## clean monoclinic ZrO₂(1̄11) surface, recoil ejection of O from the surface, 10.6 eV O recoil perpendicular to and away from the surface, outermost site, 2 O–Zr surface bonds, cell area 1.33 nm², 0 K, one run
r²SCAN molecular dynamics results
site-projected magnetic moment of the O (atomic spheres) at 56.7 fs: 1.20 μB
site-projected magnetic moment of the O (atomic spheres) at 69.41 fs: 1.23 μB